DFT results

[HSE06] NaAg4Cl5 in I4/mmm, +1.5% uniaxial strain along [001]: lattice constant a = 3.948 Å, lattice constant c = 28.46 Å, density = 4.729 g/cm³, mean distance to the nearest neighbour = 2.792 Å, shortest distance from Na to its first shell of neighbours = 2.791 Å, longest distance from Na to its first shell of neighbours = 2.863 Å
[r²SCAN+D3(BJ)] monoclinic BiPSe2I2 in Pm, #6: lattice constant a = 6.837 Å, lattice constant b = 3.997 Å, lattice constant c = 7.189 Å, density = 5.520 g/cm³, mean distance to the nearest neighbour = 2.703 Å, β of the conventional cell = 93.86 °
[r²SCAN] rhombohedral Al5P2As2Bi in R3m, #160, (0001) biaxial strain, ε = -1%: lattice constant a = 4.001 Å, lattice constant c = 50.08 Å, density = 3.987 g/cm³, mean distance to the nearest neighbour = 2.429 Å, shortest distance from Al to its first shell of neighbours = 2.363 Å, longest distance from Al to its first shell of neighbours = 2.716 Å
[r²SCAN] zincblende tin monocarbide: lattice constant a = 5.052 Å, density = 6.736 g/cm³, mean distance to the nearest neighbour = 2.187 Å, mean distance from Sn to its 4 nearest neighbours = 2.187 Å
[r²SCAN] tetragonal LaAgSi in I41md, #109, (001) biaxial strain, ε = -1.2%: lattice constant a = 4.271 Å, lattice constant c = 15.44 Å, density = 6.479 g/cm³, mean distance to the nearest neighbour = 2.758 Å, shortest distance from La to its first shell of neighbours = 3.268 Å, longest distance from La to its first shell of neighbours = 3.375 Å
[r²SCAN] argutite (germanium(IV) oxide): lattice constant a = 4.411 Å, lattice constant c = 2.870 Å, density = 6.223 g/cm³, mean distance to the nearest neighbour = 1.877 Å, shortest distance from Ge to its first shell of neighbours = 1.877 Å, longest distance from Ge to its first shell of neighbours = 1.909 Å [experimental value: a = 4.403, c = 2.865 Å (rutile), density = 6.279 g/cm³ (rutile structure, 298 K)]
[r²SCAN] tetragonal TaPt2 in I4/mmm, #139: lattice constant a = 3.393 Å, lattice constant c = 8.445 Å, density = 19.51 g/cm³, mean distance to the nearest neighbour = 2.742 Å
[r²SCAN] monoclinic Y2Fe2CSi2 in C2/m, #12: lattice constant a = 10.53 Å, lattice constant b = 3.913 Å, lattice constant c = 6.734 Å, density = 5.546 g/cm³, mean distance to the nearest neighbour = 2.140 Å, β of the conventional cell = 129.5 °